Ti4GeSi7 [C2] ([001] axis strained uniaxially by +3%) was studied in LAK (remark: doubtful: the average over energy may be far from the value at the Fermi level itself, and can even change the other way), where its electronic density of states near the Fermi level (within about 0.4 eV) equals 0.321 states/eV per atom. Co3NiSi8 (cobalt nickel silicide) [Pm-3m] was studied in SCAN, where its volume equals 12.5 Å³/atom.